Within LAK with a full core hole on r2SCAN geometries, an O atom (of a hydroxyl; neighbours Ga at 1.88 Å (which has 4 O), Zn at 1.94 Å (4 O); H at 0.981 Å; 0.98 Å from the defect) at interstitial H (charge +1; as a hydroxyl; nearest metals Zn at 2.3 Å, Zn at 2.3 Å, Ga at 2.4 Å, Zn at 2.5 Å and Ga at 3.0 Å) in a-GaZnO (Ga:Zn = 1:1) (convolved with a 1 eV broadening function, energies calibrated on the observed peak of ZnO) (remark: not checked against measurements; a learned potential made the glass) is found to have an O K-edge XANES peak height (absolute cross section, peak 1 of 2) of 1.48 Mb and an O K-edge absorption cross section at the 2nd of 2 peaks of 0.39 Mb. Within r2SCAN with half a core hole, an O atom (neighbours Ga at 1.87 Å (which has 5 O), Ga at 1.92 Å (4 O), In at 2.33 Å (6 O), In at 2.45 Å (6 O); 1.84 Å from the defect) at an O vacancy (charge +2; the missing O was bonded to 3 In and 1 Ga; nearest metals In at 2.1 Å, Ga at 2.4 Å, In at 2.5 Å, In at 2.7 Å and Ga at 3.3 Å) in a-InGaO (In:Ga = 3:1) (convolved with a 1 eV broadening function, energies calibrated on the observed peak of ZnO) (remark: not checked against measurements; a learned potential made the glass) is found to have an O K-edge XANES peak height (absolute cross section, peak 1 of 3) of 1.36 Mb, an O K-edge absorption cross section at the 2nd of 3 peaks of 0.69 Mb and a photoabsorption cross-section σ at the 3rd of 3 O K-edge peaks of 1.00 Mb.